bare Ru(0001) versus methylated amorphous SiO2 (a model of SiOCH), with 2.8 Si-CH3 and 1.4 OH per nm², initial uptake of bis(ethylcyclopentadienyl)ruthenium after the inhibitor C6H6 (100 Pa; a full layer wherever it stays), precursor at 10 Pa by transition-state theory on optB88-vdW//r2SCAN+rVV10 (no better than guessing on published processes) (remark: r2SCAN+rVV10 missed its lab check on sticking probabilities; first steps on ideal surfaces, not a film's selectivity; one patch of a glass that a learned potential made; the limits are for a further step that takes 1 s or no time; the slab may have a lower form; this approach missed its lab check on selectivity; uptake on Ru(0001) is rough; uptake on SiOCH may be too high) => lower limit of the common logarithm of the Ru(0001)-to-SiOCH uptake-rate ratio at 150 °C 3.5, upper limit of log10(R_Ru(0001)/R_SiOCH) for uptake at 150 °C 7.2